First-principles data

crystal & space group & method & modulus of rigidity [GPa] & Young's modulus E [GPa] & measured \\
\hline
Sn$_2$CuSb$_3$ & Cc, No. 9 & r2SCAN+rVV10 & 24 & 62 & - \\
Hf$_8$Cr$_8$PbAg$_7$S$_{32}$ & Fmm2, No. 42 & r2SCAN & 22 & 61 & - \\
GaIrHf & P$\bar{6}$2m, No. 189 & r2SCAN & 82 & 215 & - \\
AgCaSr & C2/m, No. 12 & r2SCAN & 10 & 26 & - \\
farringtonite (trimagnesium phosphate) & - & r2SCAN+rVV10 & 46 & 117 & - \\
Sn$_2$NiNb$_4$ & I4/mcm, No. 140 & r2SCAN & 63 & 161 & - \\
WCd$_3$Hg$_8$Te$_8$S$_4$ & Cm, No. 8 & r2SCAN & 11 & 31 & - \\
Ti2GeSi3 & Pmmn & r2SCAN & 105 & 249 & - \\
InAu$_3$Ca$_3$ & Pnma, No. 62 & r2SCAN+rVV10 & 22 & 60 & - \\
Hf$_4$BaSe$_8$ & R$\bar{3}$m, No. 166 & r2SCAN & 23 & 57 & - \\
Cs2NiAs2 & Cmcm & r2SCAN & 10 & 26 & - \\
quicklime & - & r2SCAN+U & 82.1 & 200 & shear modulus = 76.1 GPa (lime, polycrystal, 298 K, 98% dense, ultrasonic interferometry), Young's modulus = 181 GPa (polycrystal, 273 K) \\
HfP$_2$O$_6$F$_2$ & P$\bar{3}$m1, No. 164 & r2SCAN+rVV10 & 34 & 79 & - \\
Sn$_3$Sr$_9$N$_2$ & P$\bar{3}$m1, No. 164 & r2SCAN+rVV10 & 25 & 61 & - \\
FeB-type YNi & Pnma & r2SCAN & 23 & 64 & - \\
cesium heptafluorotungstate(VI) & Pa$\bar{3}$, No. 205 & r2SCAN+U & 7 & 18 & - \\